First-principles data

## Al on Ti's site in a stack of monoclinic ZrO2(010) between TiN(001) electrodes with 5.5 more O per nm², 1.0 Å from the electrode's outer plane at interface 1, at a site bonded to 5 N + 1 O, 9.2×10¹³ per cm²
LAK results
remark: one site in one model; the defect moves or rebonds away from this site; only its sign was checked against measurements
shift in electron barrier height (positive if the EWF increases): -0.06 eV

## substitutional Al on the Hf site in the TiN(001)/m-HfO2(010)/TiN(001) MIM stack, O-rich by 7.5 per nm², 3.4 angstrom from the electrode's outer atomic plane at interface no. 1, inside monoclinic HfO2, bonding partners 7 O, 9.4×10¹³ per square centimetre
HSE06 results
remark: one site in one model; the defect moves or rebonds away from this site; includes a wider rearrangement of the stack; another form of the defect shifts it differently; only its sign was checked against measurements
shift in electron barrier height (positive if the EWF increases): 0.10 eV

## substitutional fluorine on the oxygen site in an orthorhombic Hf0.5Zr0.5O2 capacitor with TiN(111) top and bottom electrodes, 1.4 Å from the outermost atomic plane of the electrode at interface 2, coordinated by 2 Hf and 3 Ti, 6.3×10¹³ cm⁻²
r2SCAN results
remark: one site in one model; the defect moves or rebonds away from this site; the oxide holds a little charge at the Fermi level; only its sign was checked against measurements
shift in electron barrier height (positive if the EWF increases): -0.01 eV

## silicon on hafnium's site in a stack of monoclinic HfO2(010) sandwiched between W(110) electrodes, 2.8 Å from the outermost electrode plane at interface 1, site bonded to 5 O, 9.4×10¹³ cm⁻²
PBEsol results
remark: one site in one model; includes another atom's leaving its site; only its sign was checked against measurements
shift in electron barrier height (positive if the EWF increases): -0.03 eV

## Cl_O in an amorphous-HfO2 stack with TaN(001) electrodes on both sides, 2.0 Å from the outermost atomic plane of the electrode at interface 1, coordinated by 3 Hf and 1 Ta, 8.0×10¹³ cm⁻²
r2SCAN results
remark: one site in one model; only its sign was checked against measurements
shift in electron barrier height (positive if the EWF increases): -0.22 eV

## Mo on Hf's site in a stack of monoclinic HfO2(010) between Mo(110) electrodes with 5.6 more O per nm², 3.2 Å from the electrode's outer plane at interface 1, in the monoclinic HfO2, at a site bonded to 7 O, 9.4×10¹³ per cm²
LAK results
remark: one site in one model; only its sign was checked against measurements
shift in electron barrier height (positive if the EWF increases): 0.04 eV

## an O vacancy in a stack of amorphous HfO2 between Pt(111) electrodes, 3.5 Å from the electrode's outer plane at interface 1, in the amorphous HfO2, at a site bonded to 3 Hf, 9.9×10¹³ per cm²
LAK results
remark: one site in one model; includes another atom's leaving its site; run without spin; only its sign was checked against measurements
shift in electron barrier height (positive if the EWF increases): -0.45 eV

## interstitial H in a stack of monoclinic HfO2(001) sandwiched between Ti3AlC(001) electrodes, 1.8 angstrom from the electrode's outer atomic plane at interface no. 1, 7.5×10¹³ per square centimetre
PBEsol results
remark: one site in one model; the oxide holds a little charge at the Fermi level; only its sign was checked against measurements
shift in electron barrier height (positive if the EWF increases): 0.01 eV

## H interstitial in a stack of amorphous Al2O3 between two TiN(001) electrodes, 3.6 Å deep in the electrode from interface 2, areal density 8.6×10¹³ cm⁻²
PBEsol results
remark: one site in one model; only its sign was checked against measurements
shift in electron barrier height (positive if the EWF increases): 0.02 eV

## La on Si's site in a stack of amorphous SiO2 between Mo(110) electrodes with 1.8 more O per nm², 3.9 Å from the electrode's outer plane at interface 1, in the amorphous SiO2, at a site bonded to 4 O, 8.9×10¹³ per cm²
HSE06 results
remark: one site in one model; the defect moves or rebonds away from this site; includes a wider rearrangement of the stack; only its sign was checked against measurements
shift in electron barrier height (positive if the EWF increases): 0.54 eV

## Cl_O substitutional defect in an Mo(110)/amorphous Al2O3/Mo(110) metal-insulator-metal stack, 1.8 Å from the outermost atomic plane of the electrode at interface 1, coordinated by 1 Al and 3 Mo, 8.9×10¹³ cm⁻²
r2SCAN results
remark: one site in one model; includes another atom's leaving its site; includes a wider rearrangement of the stack; only its sign was checked against measurements
shift in electron barrier height (positive if the EWF increases): -0.63 eV

## La_Hf substitutional defect in the TaC(001)/m-HfO2(001)/TaC(001) heterostructure, 2.6 Å from the outermost atomic plane of the electrode at interface 1, coordinated by 1 C and 5 O, 7.5×10¹³ cm⁻²
LAK results
remark: one site in one model; includes another atom's leaving its site; another form of the defect shifts it differently; only its sign was checked against measurements
shift in electron barrier height (positive if the EWF increases): 0.39 eV

## N_O in an amorphous-Ta2O5 stack between TiN(001) electrodes carrying 5.2×10¹⁴ additional O per cm², 2.0 Å from the outermost atomic plane of the electrode at interface 1, coordinated by 1 Ta and 1 Ti, 8.6×10¹³ cm⁻²
LAK results
remark: one site in one model; only its sign was checked against measurements
shift in electron barrier height (positive if the EWF increases): 0.09 eV

## an N vacancy in a stack of amorphous Al2O3 between TaN(001) electrodes, in the electrode's outer plane at interface 1, at a site bonded to 1 Al + 5 Ta, 8.0×10¹³ per cm²
LAK results
remark: one site in one model; includes a wider rearrangement of the stack; another form of the defect shifts it differently; only its sign was checked against measurements
shift in electron barrier height (positive if the EWF increases): 0.03 eV